Computed values

* Hf(CN2)2 (hafnium carbodiimide) [P2_1/c]: r2SCAN+rVV10 V/N 11 A^3/atom
* bcc sulphur hexafluoride, (321)-oriented surface: r2SCAN+rVV10 (remark: perhaps lowered by a distortion) surface energy per unit area 0.0 J m⁻²
* CuHgO2 [I4_1/a], temperature: 300: Boltzmann equation in PET-OMat, on a structure that the potential relaxed and DFT didn't MLIP-BTE ⟨κ_lat⟩ at 300 K 4.01 W/m-K, largest principal value of the lattice thermal conductivity tensor at 300 K (machine learning interatomic potential, phonon BTE) 4.28 W/m-K, lowest principal lattice thermal conductivity (LTC) at 300 K from a phonon BTE calculation with a machine learning potential (MLP) 3.46 W/m-K, ratio of largest to smallest principal lattice thermal conductivity at 300 K from the phonon Boltzmann equation with a machine-learnt potential 1.24, mean phonon thermal conductivity κph at 300 K for isotopically pure material (Boltzmann transport, machine-learned force field) 4.05 W/m-K, avg. phonon linewidth/frequency (300 K, BTE, ML potential) 1.97 %
* CuPd3O4 [Pnnm]: r2SCAN+rVV10 max. atomic moment 0.58 μB, spontaneous magnetization 0.00 T, E(lowest non-FM order) − E(FM) -8 meV per magnetic atom
* IrSbTh [F-43m], temperature: 900, carriers: holes, doping: 19: AMSET, without screening, in r2SCAN with spin-orbit coupling μh (AMSET, 900 K) 19 cm²/(V s), p-type Seebeck coefficient S (10¹⁹ cm⁻³, 900 K, AMSET) 185 μV/K, (S²σ)_max for hole doping (AMSET, T = 900 K) 96.0 μW/(cm K²)
* Ag2HgO4Si [Fmm2]: r2SCAN meta-GGA formation enthalpy -1.2 eV/atom
* SSe8 [C2]: strained cells' stresses (r2SCAN) longitudinal (P-wave) modulus fed into AMSET 23 GPa
* LiPd2As [Fm-3m], (210) surface: GGA-PBEsol (remark: perhaps lowered by a distortion) surface energy per unit area 0.9 J m⁻²
* TeI2 (tellurium diiodide) [Pnnm]: r2SCAN meta-GGA net magnetization 0.0 μ_B/atom
* CaCuN5Ta2Zn [Cc]: HSE06 hybrid DFT computed lowest direct bandgap 2.93 eV, computed fundamental gap including spin–orbit effects 2.75 eV, density 7.23 g/cm³, decomposition energy (negative if stable) 125 meV/atom
* CuDyIn [P-62m], (21-31)-oriented surface: r2SCAN meta-GGA surface energy per unit area 1.3 J m⁻²
* Ba3Ru2O10 [P-1]: r2SCAN meta-GGA density 5.61 g/cm³, decomposition energy (negative if stable) 73 meV/atom, cohesive energy 4.97 eV/atom